First-principles data

According to SG4, Hf5TaRu6 in Immm (remark: doubtful: it includes the strain energy of another functional's geometry) has an E_form of -0.70 eV/atom.
At the PBEsol level, Co2Ni in I4/mmm shows an E_form of 0.01 eV/atom.
According to PBEsol, Ba5As2P in Ama2 has an E_form of -0.99 eV/atom.
At the OFR2 level, SnGe3SeSTe2 in Pm (remark: doubtful: it includes the strain energy of another functional's geometry) shows an E_form of -0.16 eV/atom.
According to PBEsol, CoIr2Ti4 in R-3m has an E_form of -0.59 eV/atom.
At the HSE06 level, a sheet of Bi2PbPo4 in R-3m (1 monolayer) (remark: doubtful: it includes the strain energy of another functional's geometry) shows an E_form of -0.21 eV/atom.
At the HSE06 level, Cd3Mg2Se2Te3 in I-4m2 shows an E_form of -0.83 eV/atom.
At the r2SCAN level, Fe2SrO6 in P-31m (remark: doubtful: two programs disagree under PBEsol) shows an E_form of -1.75 eV/atom.